DFT results

[BEEF-vdW on rev-vdW-DF2 geometries] pristine Ag(111), ordered monolayer of the amine C18H39N (R-NH2 → RNH2*, R = octadecyl), 5.56 molecules/nm², 2 per cell (remark: not checked against measurements; not every molecule is bonded to the surface): monolayer formation energy per molecule from the uncoated substrate and the vapor (negative values favorable) = -1.30 eV
[BEEF-vdW on rev-vdW-DF2 geometries] bare Rh(111), ordered monolayer of the amine C4H11N (R-NH2 → RNH2*, R = butyl), 5.36 molecules per nm², 1 per cell (remark: not checked against measurements): monolayer formation energy per molecule from the uncoated substrate and the vapor (negative values favorable) = -0.78 eV, surface work function prior to functionalisation = 5.36 eV
[r²SCAN+rVV10 on rev-vdW-DF2 geometries] pristine Ta-terminated θ-TaN (0001) surface, ordered monolayer of the carboxylic acid C19H38O2 (R-COOH → RCOO* + ½ H2, R = octadecyl), 5.38 molecules/nm², 2 per cell (remark: not checked against measurements; the uncoated surface has a lower, rebuilt form; a carboxylate has bent over, and binds through its carbon too): monolayer formation energy per molecule from the uncoated substrate and the vapor (negative values favorable) = -4.41 eV
[r²SCAN+rVV10 on rev-vdW-DF2 geometries] pristine Ir(111), ordered monolayer of the alkyne C8H6 (R-C≡CH → RCC* + ½ H2, R = phenyl), 3.93 molecules/nm², 2 per cell (remark: not checked against measurements; a thicker slab probably binds a little more strongly): monolayer formation energy per molecule from the uncoated substrate and the vapor (negative values favorable) = -2.35 eV